Relaxed structures from a DFT study of the etch step *NH2 + *NH → *N + NH3(g) (NH3 forming from NH2 and a neighbouring NH; once the site has reacted with 3 HCl) on bare β-Mo2N(001)

They can include metastable forms and reference structures, such as a clean host or a free molecule. Learned potentials proposed many of the starting structures, and made any amorphous part.

A slab (64 Mo and 32 N atoms), relaxed in r2SCAN+rVV10 with the first 48 atoms held:
96
Lattice="12.0144 0 0 0 12.0144 0 0 0 20" pbc="T T F"
Mo 3.004 0 6
Mo 9.011 0 6
Mo 0 3.004 6
Mo 6.007 3.004 6
Mo 3.004 6.007 6
Mo 9.011 6.007 6
Mo 0 9.011 6
Mo 6.007 9.011 6
N 4.505 1.502 6.111
N 10.513 1.502 6.111
N 1.502 4.505 6.111
N 7.509 4.505 6.111
N 4.505 7.509 6.111
N 10.513 7.509 6.111
N 1.502 10.513 6.111
N 7.509 10.513 6.111
Mo 0 0 6.221
Mo 6.007 0 6.221
Mo 3.004 3.004 6.221
Mo 9.011 3.004 6.221
Mo 0 6.007 6.221
Mo 6.007 6.007 6.221
Mo 3.004 9.011 6.221
Mo 9.011 9.011 6.221
Mo 1.502 1.502 7.975
Mo 7.509 1.502 7.975
Mo 4.505 4.505 7.975
Mo 10.513 4.505 7.975
Mo 1.502 7.509 7.975
Mo 7.509 7.509 7.975
Mo 4.505 10.513 7.975
Mo 10.513 10.513 7.975
N 3.004 0 8.085
N 9.011 0 8.085
N 0 3.004 8.085
N 6.007 3.004 8.085
N 3.004 6.007 8.085
N 9.011 6.007 8.085
N 0 9.011 8.085
N 6.007 9.011 8.085
Mo 4.505 1.502 8.196
Mo 10.513 1.502 8.196
Mo 1.502 4.505 8.196
Mo 7.509 4.505 8.196
Mo 4.505 7.509 8.196
Mo 10.513 7.509 8.196
Mo 1.502 10.513 8.196
Mo 7.509 10.513 8.196
N 1.501 1.502 10.077
N 7.509 1.502 10.077
N 4.505 4.506 10.077
N 10.513 4.506 10.077
N 1.502 7.509 10.077
N 7.509 7.509 10.077
N 4.505 10.513 10.077
N 10.512 10.513 10.077
Mo 0 0 10.18
Mo 6.008 -0.001 10.18
Mo 3.003 3.004 10.18
Mo 9.012 3.003 10.18
Mo 0.001 6.007 10.18
Mo 6.007 6.007 10.18
Mo 3.004 9.01 10.18
Mo 9.011 9.011 10.18
Mo 3.004 0 10.306
Mo 9.011 0 10.306
Mo 0 3.004 10.306
Mo 6.007 3.003 10.306
Mo 3.003 6.007 10.306
Mo 9.011 6.007 10.306
Mo 0 9.011 10.306
Mo 6.007 9.011 10.306
Mo 4.505 1.502 11.964
Mo 10.512 1.502 11.964
Mo 1.502 4.505 11.965
Mo 7.509 4.505 11.963
Mo 4.505 7.509 11.964
Mo 10.513 7.509 11.964
Mo 1.502 10.513 11.963
Mo 7.509 10.513 11.964
Mo 1.501 1.501 12.067
Mo 7.508 1.502 12.067
Mo 4.507 4.507 12.067
Mo 10.511 4.505 12.067
Mo 1.501 7.51 12.067
Mo 7.509 7.509 12.067
Mo 4.505 10.514 12.067
Mo 10.513 10.512 12.067
N -0.001 0 12.361
N 6.007 0.001 12.361
N 3.003 3.004 12.36
N 9.01 3.003 12.361
N -0.001 6.007 12.359
N 6.008 6.008 12.361
N 3.003 9.011 12.361
N 9.01 9.011 12.361

A slab (1 Cl, 1 H, 64 Mo and 32 N atoms, net moment 0.1 μB), relaxed in r2SCAN+rVV10 with the first 48 atoms held:
98
Lattice="12.0144 0 0 0 12.0144 0 0 0 20" pbc="T T F"
Mo 3.004 0 6
Mo 9.011 0 6
Mo 0 3.004 6
Mo 6.007 3.004 6
Mo 3.004 6.007 6
Mo 9.011 6.007 6
Mo 0 9.011 6
Mo 6.007 9.011 6
N 4.505 1.502 6.111
N 10.513 1.502 6.111
N 1.502 4.505 6.111
N 7.509 4.505 6.111
N 4.505 7.509 6.111
N 10.513 7.509 6.111
N 1.502 10.513 6.111
N 7.509 10.513 6.111
Mo 0 0 6.221
Mo 6.007 0 6.221
Mo 3.004 3.004 6.221
Mo 9.011 3.004 6.221
Mo 0 6.007 6.221
Mo 6.007 6.007 6.221
Mo 3.004 9.011 6.221
Mo 9.011 9.011 6.221
Mo 1.502 1.502 7.975
Mo 7.509 1.502 7.975
Mo 4.505 4.505 7.975
Mo 10.513 4.505 7.975
Mo 1.502 7.509 7.975
Mo 7.509 7.509 7.975
Mo 4.505 10.513 7.975
Mo 10.513 10.513 7.975
N 3.004 0 8.085
N 9.011 0 8.085
N 0 3.004 8.085
N 6.007 3.004 8.085
N 3.004 6.007 8.085
N 9.011 6.007 8.085
N 0 9.011 8.085
N 6.007 9.011 8.085
Mo 4.505 1.502 8.196
Mo 10.513 1.502 8.196
Mo 1.502 4.505 8.196
Mo 7.509 4.505 8.196
Mo 4.505 7.509 8.196
Mo 10.513 7.509 8.196
Mo 1.502 10.513 8.196
Mo 7.509 10.513 8.196
N 1.507 1.508 10.107
N 7.505 1.502 10.069
Mo 8.995 3.014 10.149
N 4.522 4.523 10.075
N 10.511 4.499 10.073
N 1.496 7.507 10.064
N 7.508 7.495 10.056
Mo 9.001 8.99 10.058
N 4.501 10.512 10.071
N 10.508 10.514 10.115
Mo 12 12.008 10.138
Mo 5.999 0.007 10.176
Mo 3.012 3.015 10.169
Mo 6.022 6.012 10.198
Mo 11.997 6.008 10.184
Mo 3.016 9.002 10.153
Mo 9.042 0.005 10.308
Mo 6.015 3.012 10.308
Mo 12.001 2.978 10.306
Mo 2.993 6.008 10.301
Mo 9.004 5.994 10.308
Mo 6.015 9.021 10.296
Mo 11.999 8.997 10.295
Mo 2.985 12.005 10.296
Mo 7.494 10.511 11.936
Mo 1.461 10.608 11.912
Mo 10.598 1.414 11.955
Mo 4.491 1.512 11.954
Mo 1.513 4.493 11.96
Mo 7.513 4.5 11.971
Mo 4.502 7.518 11.962
Mo 10.553 7.605 11.985
Mo 1.412 1.401 12.104
Mo 7.508 1.504 12.057
Mo 4.469 4.486 12.064
Mo 10.492 4.502 12.06
Mo 1.521 7.472 12.052
Mo 7.441 7.479 12.054
N 8.966 9.049 12.12
Mo 4.529 10.487 12.057
Mo 10.679 10.558 12.159
N 2.955 2.954 12.338
N 9.039 2.967 12.325
N -0.001 5.993 12.343
N 2.967 9.031 12.317
N 5.993 0.015 12.357
N 5.974 5.976 12.376
N 0.012 0.013 13.019
H 0.042 11.982 14.045
Cl 11.131 8.971 14.13

A slab (1 Cl, 1 H, 64 Mo and 32 N atoms, net moment 0.1 μB), relaxed in r2SCAN+rVV10 with the first 48 atoms held:
98
Lattice="12.0144 0 0 0 12.0144 0 0 0 20" pbc="T T F"
Mo 3.004 0 6
Mo 9.011 0 6
Mo 0 3.004 6
Mo 6.007 3.004 6
Mo 3.004 6.007 6
Mo 9.011 6.007 6
Mo 0 9.011 6
Mo 6.007 9.011 6
N 4.505 1.502 6.111
N 10.513 1.502 6.111
N 1.502 4.505 6.111
N 7.509 4.505 6.111
N 4.505 7.509 6.111
N 10.513 7.509 6.111
N 1.502 10.513 6.111
N 7.509 10.513 6.111
Mo 0 0 6.221
Mo 6.007 0 6.221
Mo 3.004 3.004 6.221
Mo 9.011 3.004 6.221
Mo 0 6.007 6.221
Mo 6.007 6.007 6.221
Mo 3.004 9.011 6.221
Mo 9.011 9.011 6.221
Mo 1.502 1.502 7.975
Mo 7.509 1.502 7.975
Mo 4.505 4.505 7.975
Mo 10.513 4.505 7.975
Mo 1.502 7.509 7.975
Mo 7.509 7.509 7.975
Mo 4.505 10.513 7.975
Mo 10.513 10.513 7.975
N 3.004 0 8.085
N 9.011 0 8.085
N 0 3.004 8.085
N 6.007 3.004 8.085
N 3.004 6.007 8.085
N 9.011 6.007 8.085
N 0 9.011 8.085
N 6.007 9.011 8.085
Mo 4.505 1.502 8.196
Mo 10.513 1.502 8.196
Mo 1.502 4.505 8.196
Mo 7.509 4.505 8.196
Mo 4.505 7.509 8.196
Mo 10.513 7.509 8.196
Mo 1.502 10.513 8.196
Mo 7.509 10.513 8.196
Mo 0.014 0.005 10.137
N 1.504 1.498 10.114
N 7.51 1.499 10.071
Mo 3.011 3.023 10.056
N 4.504 4.517 10.057
N 10.516 4.504 10.066
N 1.501 7.513 10.072
N 7.491 7.49 10.076
Mo 3.018 9 10.147
N 4.506 10.509 10.069
N 10.505 10.504 10.107
Mo 8.999 3.011 10.152
Mo 0.016 6.006 10.184
Mo 5.991 6.005 10.199
Mo 9.001 9 10.168
Mo 6.013 12.006 10.177
Mo 9.027 0.007 10.297
Mo 0.013 3.015 10.295
Mo 5.999 2.994 10.296
Mo 3.007 6.017 10.307
Mo 9.019 6.005 10.3
Mo 0.009 9.033 10.306
Mo 5.997 9.002 10.308
Mo 2.971 12.008 10.307
Mo 10.552 1.405 11.91
Mo 4.52 1.503 11.935
Mo 1.462 4.408 11.985
Mo 7.511 4.496 11.958
Mo 4.497 7.515 11.971
Mo 10.498 7.519 11.959
Mo 7.522 10.502 11.957
Mo 1.417 10.596 11.956
Mo 7.485 1.529 12.057
N 3.048 2.964 12.117
Mo 4.572 4.539 12.054
Mo 10.491 4.544 12.052
Mo 1.519 7.51 12.06
Mo 7.541 7.525 12.064
Mo 4.505 10.516 12.058
Mo 10.602 10.612 12.103
Mo 1.337 1.455 12.159
N 9.047 2.981 12.317
N 0 6.021 12.344
N 2.973 9.05 12.322
N 9.057 9.059 12.336
N 6.038 6.039 12.378
N 6.022 11.999 12.36
N 12.003 11.999 13.018
H 11.972 0.03 14.043
Cl 0.889 3.041 14.13

A slab (2 Cl, 2 H, 64 Mo and 32 N atoms, net moment 0.3 μB), relaxed in r2SCAN+rVV10 with the first 48 atoms held:
100
Lattice="12.0144 0 0 0 12.0144 0 0 0 20" pbc="T T F"
Mo 3.004 0 6
Mo 9.011 0 6
Mo 0 3.004 6
Mo 6.007 3.004 6
Mo 3.004 6.007 6
Mo 9.011 6.007 6
Mo 0 9.011 6
Mo 6.007 9.011 6
N 4.505 1.502 6.111
N 10.513 1.502 6.111
N 1.502 4.505 6.111
N 7.509 4.505 6.111
N 4.505 7.509 6.111
N 10.513 7.509 6.111
N 1.502 10.513 6.111
N 7.509 10.513 6.111
Mo 0 0 6.221
Mo 6.007 0 6.221
Mo 3.004 3.004 6.221
Mo 9.011 3.004 6.221
Mo 0 6.007 6.221
Mo 6.007 6.007 6.221
Mo 3.004 9.011 6.221
Mo 9.011 9.011 6.221
Mo 1.502 1.502 7.975
Mo 7.509 1.502 7.975
Mo 4.505 4.505 7.975
Mo 10.513 4.505 7.975
Mo 1.502 7.509 7.975
Mo 7.509 7.509 7.975
Mo 4.505 10.513 7.975
Mo 10.513 10.513 7.975
N 3.004 0 8.085
N 9.011 0 8.085
N 0 3.004 8.085
N 6.007 3.004 8.085
N 3.004 6.007 8.085
N 9.011 6.007 8.085
N 0 9.011 8.085
N 6.007 9.011 8.085
Mo 4.505 1.502 8.196
Mo 10.513 1.502 8.196
Mo 1.502 4.505 8.196
Mo 7.509 4.505 8.196
Mo 4.505 7.509 8.196
Mo 10.513 7.509 8.196
Mo 1.502 10.513 8.196
Mo 7.509 10.513 8.196
N 1.481 1.499 10.117
N 7.518 1.503 10.079
N 4.499 4.498 10.079
N 10.508 4.518 10.071
Mo 0.015 6.004 10.079
N 1.509 7.503 10.062
N 7.51 7.516 10.084
N 4.493 10.509 10.077
N 10.533 10.518 10.095
Mo 2.998 3.002 10.204
Mo 9.005 3.051 10.207
Mo 6.007 6.006 10.158
Mo 3.016 8.977 10.181
Mo 9.004 9.024 10.195
Mo 6.007 12.012 10.169
Mo 3.013 0.017 10.295
Mo 0.025 3.013 10.265
Mo 6.01 2.998 10.297
Mo 3.03 6.031 10.294
Mo 9.01 5.994 10.302
Mo 6.007 9.01 10.299
Mo 11.98 8.995 10.294
Mo 0.015 11.999 10.274
Mo 9 11.999 10.296
Mo 10.469 1.394 11.845
Mo 7.492 10.511 11.946
Mo 1.51 10.648 11.897
Mo 4.52 1.49 11.951
Mo 1.435 4.479 11.961
Mo 7.498 4.511 11.969
Mo 4.518 7.5 11.958
Mo 10.536 7.504 11.952
Mo 7.457 1.531 12.058
Mo 1.583 1.661 12.123
Mo 10.528 4.347 12.086
Mo 4.547 4.537 12.064
Mo 7.506 7.478 12.069
Mo 1.557 7.628 12.051
Mo 10.413 10.351 12.084
Mo 4.542 10.489 12.056
N 12.008 6.053 12.183
N 8.933 2.997 12.378
N 3.145 3.075 12.386
N 6.014 6.02 12.374
N 8.913 8.931 12.419
N 3.061 9.034 12.38
N 6.017 12.006 12.369
N 1.538 12.01 13.556
Cl 0.234 3.367 13.908
Cl 10.338 0.016 13.958
H 0.695 0.015 14.127
H 2.341 11.95 14.174

A slab (2 Cl, 2 H, 64 Mo and 32 N atoms, net moment 0.3 μB), relaxed in r2SCAN+rVV10 with the first 48 atoms held:
100
Lattice="12.0144 0 0 0 12.0144 0 0 0 20" pbc="T T F"
Mo 3.004 0 6
Mo 9.011 0 6
Mo 0 3.004 6
Mo 6.007 3.004 6
Mo 3.004 6.007 6
Mo 9.011 6.007 6
Mo 0 9.011 6
Mo 6.007 9.011 6
N 4.505 1.502 6.111
N 10.513 1.502 6.111
N 1.502 4.505 6.111
N 7.509 4.505 6.111
N 4.505 7.509 6.111
N 10.513 7.509 6.111
N 1.502 10.513 6.111
N 7.509 10.513 6.111
Mo 0 0 6.221
Mo 6.007 0 6.221
Mo 3.004 3.004 6.221
Mo 9.011 3.004 6.221
Mo 0 6.007 6.221
Mo 6.007 6.007 6.221
Mo 3.004 9.011 6.221
Mo 9.011 9.011 6.221
Mo 1.502 1.502 7.975
Mo 7.509 1.502 7.975
Mo 4.505 4.505 7.975
Mo 10.513 4.505 7.975
Mo 1.502 7.509 7.975
Mo 7.509 7.509 7.975
Mo 4.505 10.513 7.975
Mo 10.513 10.513 7.975
N 3.004 0 8.085
N 9.011 0 8.085
N 0 3.004 8.085
N 6.007 3.004 8.085
N 3.004 6.007 8.085
N 9.011 6.007 8.085
N 0 9.011 8.085
N 6.007 9.011 8.085
Mo 4.505 1.502 8.196
Mo 10.513 1.502 8.196
Mo 1.502 4.505 8.196
Mo 7.509 4.505 8.196
Mo 4.505 7.509 8.196
Mo 10.513 7.509 8.196
Mo 1.502 10.513 8.196
Mo 7.509 10.513 8.196
N 1.481 1.481 10.102
N 7.517 1.507 10.08
N 4.492 4.496 10.087
N 10.514 4.514 10.078
Mo 0.012 6.007 10.071
N 1.508 7.501 10.063
N 7.51 7.518 10.083
N 4.495 10.513 10.084
N 10.528 10.513 10.123
Mo 0.048 3.033 10.246
Mo 2.983 3.013 10.203
Mo 8.999 3.042 10.197
Mo 6.011 6.007 10.158
Mo 3.01 8.986 10.196
Mo 9.009 9.031 10.211
Mo 6.004 12.011 10.171
Mo 0.002 0.005 10.293
Mo 3.018 0.05 10.298
Mo 6.017 3.017 10.298
Mo 3.017 6.033 10.292
Mo 9.015 5.996 10.307
Mo 6.013 9.022 10.299
Mo 11.974 8.976 10.264
Mo 8.999 12.003 10.303
Mo 1.49 10.473 11.849
Mo 10.513 1.355 11.864
Mo 4.522 7.502 11.949
Mo 10.526 7.495 11.943
Mo 4.477 1.485 11.956
Mo 1.436 4.5 11.967
Mo 7.508 4.519 11.961
Mo 7.489 10.519 11.959
Mo 7.465 1.539 12.058
Mo 1.62 1.768 12.089
Mo 10.489 4.318 12.078
Mo 4.564 4.575 12.07
Mo 7.486 7.487 12.068
Mo 1.534 7.664 12.07
Mo 10.442 10.35 12.123
Mo 4.51 10.566 12.065
N 11.992 6.028 12.159
N 6.014 0.02 12.372
N 8.928 2.982 12.387
N 3.178 3.13 12.404
N 6.031 6.027 12.388
N 8.892 8.937 12.417
N 3.121 9.019 12.371
N 10.451 0.035 13.544
Cl 0.259 9.412 13.829
Cl 0.321 3.225 13.9
H 11.287 0.025 14.125
H 9.647 0.112 14.158

A slab (2 Cl, 2 H, 64 Mo and 32 N atoms, net moment 0.1 μB), relaxed in r2SCAN+rVV10 with the first 48 atoms held:
100
Lattice="12.0144 0 0 0 12.0144 0 0 0 20" pbc="T T F"
Mo 3.004 0 6
Mo 9.011 0 6
Mo 0 3.004 6
Mo 6.007 3.004 6
Mo 3.004 6.007 6
Mo 9.011 6.007 6
Mo 0 9.011 6
Mo 6.007 9.011 6
N 4.505 1.502 6.111
N 10.513 1.502 6.111
N 1.502 4.505 6.111
N 7.509 4.505 6.111
N 4.505 7.509 6.111
N 10.513 7.509 6.111
N 1.502 10.513 6.111
N 7.509 10.513 6.111
Mo 0 0 6.221
Mo 6.007 0 6.221
Mo 3.004 3.004 6.221
Mo 9.011 3.004 6.221
Mo 0 6.007 6.221
Mo 6.007 6.007 6.221
Mo 3.004 9.011 6.221
Mo 9.011 9.011 6.221
Mo 1.502 1.502 7.975
Mo 7.509 1.502 7.975
Mo 4.505 4.505 7.975
Mo 10.513 4.505 7.975
Mo 1.502 7.509 7.975
Mo 7.509 7.509 7.975
Mo 4.505 10.513 7.975
Mo 10.513 10.513 7.975
N 3.004 0 8.085
N 9.011 0 8.085
N 0 3.004 8.085
N 6.007 3.004 8.085
N 3.004 6.007 8.085
N 9.011 6.007 8.085
N 0 9.011 8.085
N 6.007 9.011 8.085
Mo 4.505 1.502 8.196
Mo 10.513 1.502 8.196
Mo 1.502 4.505 8.196
Mo 7.509 4.505 8.196
Mo 4.505 7.509 8.196
Mo 10.513 7.509 8.196
Mo 1.502 10.513 8.196
Mo 7.509 10.513 8.196
N 1.481 1.492 10.119
N 7.52 1.506 10.079
N 4.496 4.495 10.084
N 10.509 4.521 10.068
Mo 0.016 6.011 10.072
N 1.509 7.508 10.064
N 7.506 7.513 10.08
N 4.494 10.513 10.076
N 10.527 10.51 10.098
Mo 6.006 0.004 10.171
Mo 2.994 3.001 10.219
Mo 9 3.05 10.194
Mo 6.014 6.01 10.158
Mo 3.009 8.978 10.192
Mo 8.995 9.027 10.188
Mo 3.023 0.034 10.299
Mo 0.033 3.02 10.252
Mo 6.008 3.004 10.299
Mo 3.028 6.027 10.292
Mo 9.007 5.988 10.301
Mo 6.007 9.019 10.298
Mo 11.988 9.003 10.303
Mo 0.002 12.013 10.273
Mo 9.001 12.004 10.295
Mo 10.497 1.334 11.871
Mo 10.531 7.513 11.947
Mo 1.518 10.569 11.867
Mo 4.513 1.492 11.955
Mo 1.428 4.49 11.96
Mo 7.499 4.514 11.968
Mo 4.52 7.498 11.953
Mo 7.49 10.513 11.95
Mo 7.46 1.535 12.059
Mo 1.593 1.708 12.117
Mo 10.52 4.319 12.079
Mo 4.557 4.561 12.068
Mo 7.516 7.495 12.067
Mo 1.564 7.601 12.055
Mo 10.423 10.387 12.096
Mo 4.538 10.496 12.055
N 11.997 6.049 12.173
N 8.934 2.986 12.376
N 3.167 3.11 12.399
N 6.031 6.036 12.375
N 3.071 9.022 12.381
N 8.936 8.955 12.42
N 6.009 12.009 12.368
N 10.511 12.006 13.556
Cl 0.214 3.363 13.898
Cl 1.744 11.985 13.946
H 11.368 0.019 14.106
H 9.719 0.063 14.186

A slab (3 Cl, 3 H, 64 Mo and 32 N atoms, net moment 0.2 μB), relaxed in r2SCAN+rVV10 with the first 48 atoms held:
102
Lattice="12.0144 0 0 0 12.0144 0 0 0 20" pbc="T T F"
Mo 3.004 0 6
Mo 9.011 0 6
Mo 0 3.004 6
Mo 6.007 3.004 6
Mo 3.004 6.007 6
Mo 9.011 6.007 6
Mo 0 9.011 6
Mo 6.007 9.011 6
N 4.505 1.502 6.111
N 10.513 1.502 6.111
N 1.502 4.505 6.111
N 7.509 4.505 6.111
N 4.505 7.509 6.111
N 10.513 7.509 6.111
N 1.502 10.513 6.111
N 7.509 10.513 6.111
Mo 0 0 6.221
Mo 6.007 0 6.221
Mo 3.004 3.004 6.221
Mo 9.011 3.004 6.221
Mo 0 6.007 6.221
Mo 6.007 6.007 6.221
Mo 3.004 9.011 6.221
Mo 9.011 9.011 6.221
Mo 1.502 1.502 7.975
Mo 7.509 1.502 7.975
Mo 4.505 4.505 7.975
Mo 10.513 4.505 7.975
Mo 1.502 7.509 7.975
Mo 7.509 7.509 7.975
Mo 4.505 10.513 7.975
Mo 10.513 10.513 7.975
N 3.004 0 8.085
N 9.011 0 8.085
N 0 3.004 8.085
N 6.007 3.004 8.085
N 3.004 6.007 8.085
N 9.011 6.007 8.085
N 0 9.011 8.085
N 6.007 9.011 8.085
Mo 4.505 1.502 8.196
Mo 10.513 1.502 8.196
Mo 1.502 4.505 8.196
Mo 7.509 4.505 8.196
Mo 4.505 7.509 8.196
Mo 10.513 7.509 8.196
Mo 1.502 10.513 8.196
Mo 7.509 10.513 8.196
Mo 0.002 6.003 10.007
Mo 6.001 0.01 10.14
N 1.474 1.489 10.121
N 7.523 1.502 10.078
N 4.489 4.484 10.077
N 10.502 4.526 10.066
Mo 6.015 6.005 10.15
N 1.498 7.488 10.077
N 7.502 7.503 10.092
Mo 9.017 9.003 10.122
N 4.491 10.506 10.073
N 10.522 10.503 10.118
Mo 0.032 3.017 10.248
Mo 3.004 2.992 10.222
Mo 9.01 3.042 10.199
Mo 3.002 8.968 10.206
Mo 3.005 0.016 10.303
Mo 12.007 0.001 10.29
Mo 6.001 2.991 10.296
Mo 3.01 6.022 10.291
Mo 8.986 5.969 10.301
Mo 6.026 9.023 10.287
Mo 11.987 8.999 10.268
Mo 9.002 11.984 10.298
Mo 10.48 1.326 11.893
Mo 7.587 10.401 11.933
Mo 1.536 10.588 11.863
Mo 4.517 1.484 11.962
Mo 1.425 4.486 11.951
Mo 7.488 4.521 11.965
Mo 4.53 7.485 11.957
Mo 10.489 7.614 12.021
Mo 4.579 10.523 12.047
Mo 7.44 1.543 12.054
Mo 1.587 1.731 12.116
Mo 10.516 4.284 12.078
Mo 4.565 4.583 12.058
N 11.982 6.021 12.062
Mo 7.597 7.568 12.085
Mo 1.548 7.696 12.083
Mo 10.41 10.334 12.125
N 6.065 11.98 12.34
N 8.921 2.969 12.382
N 3.195 3.109 12.396
N 6.077 6.078 12.358
N 3.13 9.048 12.38
N 8.927 8.939 13.035
N 10.402 11.994 13.575
Cl 0.205 3.393 13.897
Cl 11.96 8.555 13.916
Cl 1.724 11.994 13.941
H 8.948 8.914 14.06
H 11.249 12.006 14.142
H 9.605 0.065 14.198

A slab (3 Cl, 3 H, 64 Mo and 32 N atoms, net moment 0.2 μB), relaxed in r2SCAN+rVV10 with the first 48 atoms held:
102
Lattice="12.0144 0 0 0 12.0144 0 0 0 20" pbc="T T F"
Mo 3.004 0 6
Mo 9.011 0 6
Mo 0 3.004 6
Mo 6.007 3.004 6
Mo 3.004 6.007 6
Mo 9.011 6.007 6
Mo 0 9.011 6
Mo 6.007 9.011 6
N 4.505 1.502 6.111
N 10.513 1.502 6.111
N 1.502 4.505 6.111
N 7.509 4.505 6.111
N 4.505 7.509 6.111
N 10.513 7.509 6.111
N 1.502 10.513 6.111
N 7.509 10.513 6.111
Mo 0 0 6.221
Mo 6.007 0 6.221
Mo 3.004 3.004 6.221
Mo 9.011 3.004 6.221
Mo 0 6.007 6.221
Mo 6.007 6.007 6.221
Mo 3.004 9.011 6.221
Mo 9.011 9.011 6.221
Mo 1.502 1.502 7.975
Mo 7.509 1.502 7.975
Mo 4.505 4.505 7.975
Mo 10.513 4.505 7.975
Mo 1.502 7.509 7.975
Mo 7.509 7.509 7.975
Mo 4.505 10.513 7.975
Mo 10.513 10.513 7.975
N 3.004 0 8.085
N 9.011 0 8.085
N 0 3.004 8.085
N 6.007 3.004 8.085
N 3.004 6.007 8.085
N 9.011 6.007 8.085
N 0 9.011 8.085
N 6.007 9.011 8.085
Mo 4.505 1.502 8.196
Mo 10.513 1.502 8.196
Mo 1.502 4.505 8.196
Mo 7.509 4.505 8.196
Mo 4.505 7.509 8.196
Mo 10.513 7.509 8.196
Mo 1.502 10.513 8.196
Mo 7.509 10.513 8.196
Mo 6.012 0.005 10.063
N 1.479 1.489 10.119
N 7.532 1.501 10.062
N 4.488 4.491 10.073
N 10.505 4.518 10.069
Mo 0.008 5.998 10.072
Mo 6.003 6.016 10.143
N 1.516 7.51 10.065
N 7.499 7.507 10.092
Mo 8.998 9.018 10.107
N 4.503 10.526 10.057
N 10.522 10.504 10.099
Mo 2.986 3.016 10.219
Mo 9.009 3.039 10.196
Mo 3.036 9.008 10.2
Mo 3.025 0.017 10.3
Mo 9.009 0 10.295
Mo 0.037 3.013 10.261
Mo 5.993 2.987 10.286
Mo 3.025 6.027 10.287
Mo 9.017 6.014 10.297
Mo 6.042 9.035 10.291
Mo 11.988 8.998 10.289
Mo 12.008 12.012 10.279
Mo 10.478 1.291 11.895
Mo 4.528 1.515 11.948
Mo 4.514 7.473 11.94
Mo 1.508 10.566 11.871
Mo 7.469 1.618 12.042
Mo 1.427 4.492 11.971
Mo 7.483 4.532 11.953
Mo 1.535 7.554 12.049
Mo 10.439 7.606 11.96
Mo 7.497 10.399 12.022
Mo 1.614 1.679 12.115
Mo 10.565 4.338 12.086
Mo 4.584 4.543 12.055
Mo 7.633 7.571 12.086
Mo 10.404 10.339 12.096
Mo 4.572 10.411 12.088
N 6.027 0.026 12.154
N 11.961 6.095 12.182
N 6.066 6.092 12.33
N 8.959 3.032 12.367
N 3.159 3.126 12.389
N 3.026 8.989 12.358
N 8.959 8.983 13.03
N 10.427 11.967 13.585
Cl 0.202 3.404 13.911
Cl 1.726 11.975 13.946
H 8.887 8.979 14.054
Cl 5.952 9.815 14.107
H 11.276 11.999 14.148
H 9.63 0.026 14.209

A slab (3 Cl, 3 H, 64 Mo and 32 N atoms, net moment 0.1 μB), relaxed in r2SCAN+rVV10 with the first 48 atoms held:
102
Lattice="12.0144 0 0 0 12.0144 0 0 0 20" pbc="T T F"
Mo 3.004 0 6
Mo 9.011 0 6
Mo 0 3.004 6
Mo 6.007 3.004 6
Mo 3.004 6.007 6
Mo 9.011 6.007 6
Mo 0 9.011 6
Mo 6.007 9.011 6
N 4.505 1.502 6.111
N 10.513 1.502 6.111
N 1.502 4.505 6.111
N 7.509 4.505 6.111
N 4.505 7.509 6.111
N 10.513 7.509 6.111
N 1.502 10.513 6.111
N 7.509 10.513 6.111
Mo 0 0 6.221
Mo 6.007 0 6.221
Mo 3.004 3.004 6.221
Mo 9.011 3.004 6.221
Mo 0 6.007 6.221
Mo 6.007 6.007 6.221
Mo 3.004 9.011 6.221
Mo 9.011 9.011 6.221
Mo 1.502 1.502 7.975
Mo 7.509 1.502 7.975
Mo 4.505 4.505 7.975
Mo 10.513 4.505 7.975
Mo 1.502 7.509 7.975
Mo 7.509 7.509 7.975
Mo 4.505 10.513 7.975
Mo 10.513 10.513 7.975
N 3.004 0 8.085
N 9.011 0 8.085
N 0 3.004 8.085
N 6.007 3.004 8.085
N 3.004 6.007 8.085
N 9.011 6.007 8.085
N 0 9.011 8.085
N 6.007 9.011 8.085
Mo 4.505 1.502 8.196
Mo 10.513 1.502 8.196
Mo 1.502 4.505 8.196
Mo 7.509 4.505 8.196
Mo 4.505 7.509 8.196
Mo 10.513 7.509 8.196
Mo 1.502 10.513 8.196
Mo 7.509 10.513 8.196
Mo 5.991 0.006 10.022
N 1.477 1.488 10.124
N 7.513 1.499 10.093
Mo 8.964 3.037 10.127
N 4.499 4.492 10.069
N 10.507 4.51 10.107
Mo 0.018 6.009 10.057
Mo 6.022 6.012 10.128
N 1.515 7.517 10.069
N 7.513 7.509 10.075
N 4.485 10.514 10.058
N 10.533 10.513 10.097
Mo 3.004 2.988 10.219
Mo 3.014 8.992 10.2
Mo 9.015 9.008 10.182
Mo 3.023 0.028 10.294
Mo 9.019 0.026 10.295
Mo 0.033 3.017 10.272
Mo 6.007 2.997 10.29
Mo 3.032 6.02 10.287
Mo 9.009 5.974 10.299
Mo 6.012 9.019 10.284
Mo 11.982 8.998 10.305
Mo 0.031 11.988 10.283
Mo 10.376 1.435 11.893
Mo 7.623 4.468 11.935
Mo 4.542 7.483 11.949
Mo 10.547 7.511 11.944
Mo 7.48 10.489 11.923
Mo 1.496 10.613 11.864
Mo 4.616 1.533 11.983
Mo 1.43 4.486 11.958
Mo 4.53 4.598 12.047
Mo 4.508 10.425 12.04
Mo 1.637 1.697 12.116
Mo 7.523 1.678 12.132
Mo 10.476 4.269 12.121
Mo 7.487 7.517 12.058
Mo 1.555 7.577 12.057
Mo 10.381 10.416 12.093
N 6.051 11.967 12.091
N 11.982 6.025 12.155
N 6.075 5.984 12.334
N 3.162 3.132 12.381
N 8.95 8.939 12.412
N 3.057 8.975 12.377
N 8.977 3.017 13.011
N 10.438 0.019 13.543
Cl 0.246 3.372 13.919
Cl 1.733 11.98 13.949
H 8.975 3.022 14.037
H 11.312 0.065 14.065
Cl 5.981 2.04 14.138
H 9.668 0.065 14.203
